## Hf3GeO8 (space group #121)
derived from HSE06, and from the Bethe-Salpeter equation (on r2SCAN's bands, from G0W0's gap), with any spin-orbit correction results
lowest bright exciton energy (incl. any SOC shift): 6.49 eV